BiPd2Sr [R-3m, #166], phosphorus replacing bismuth (P_{Bi}), substitution level 1/8 | PET-OMat-S (machine-learned potential) | substitutional energy 0.01 eV
Al3Ag2La2 [C2/m, #12], lead replacing aluminum (Pb_{Al}) (5-fold site), substitution level 1/12 | HSE06 hybrid DFT | substitutional energy 0.14 eV
Ni2B [I4/mcm, #140], sodium replacing nickel (Na_{Ni}), substitution level 1/16 | PET-OMat-S (machine-learned potential) | substitutional energy 2.72 eV
AgSrSi [I-4m2, #119], palladium replacing silver (Pd_{Ag}), substitution level 1/10 | r2SCAN+SOC (remark: doubtful: it includes the strain energy of another functional's geometry) | substitutional energy -0.94 eV
RhRu4Sc5 [P4/mmm, #123], zirconium replacing scandium (Zr_{Sc}) (site 2 of 3), substitution level 1/20 | DFT (PBEsol) | substitutional energy -0.61 eV
AlPd2 [Pnma, #62], platinum replacing palladium (Pt_{Pd}) (site 2 of 2), substitution level 1/16 | DFT (PBEsol) | substitutional energy -0.14 eV
Zn3Cd4S4Se3 [R3m, #160], nitrogen replacing sulfur (N_{S}) (site 3 of 4), substitution level 1/12 | HSE06 hybrid DFT | substitutional energy 4.41 eV
AgRuSc4 [P4/mmm, #123], osmium replacing ruthenium (Os_{Ru}), substitution level 1/4 | DFT-LDA (remark: doubtful: it includes the strain energy of another functional's geometry) | substitutional energy 0.28 eV